Simulation summary

With transition-state theory on ωB97M-V//r2SCAN+rVV10, we obtain for the reaction C6H6N* + H2O → aniline + OH* at a full inhibitor layer of aniline (bound by aniline + OH* → C6H6N* + H2O; 4.2 per nm²) on amorphous HfO2 with 6.7 OH per nm² (1.19 nm² cell, gas at 10 Pa) (remark: r2SCAN+rVV10 missed its lab check on layers' densities and losses; a higher saddle may lie on the way; one patch of a glass that a learned potential made) a Arrhenius activation energy of the reaction from the adsorbed state (250 °C) of 0.75 eV, a log10 of the rate constant of the reaction from the adsorbed state in s⁻¹ (250 °C) of 5.2, a log10 of the reverse rate constant in s⁻¹ (250 °C) of 8.6 and a log10 of the reaction probability per collision (250 °C) of -2.3.